rhombohedral In$_{2}$AlGaO$_{6}$ in R3, rhombohedral / PBEsol / energy of mixing from InGaO3 and InAlO3 in the R32 structure -1.161 meV/atom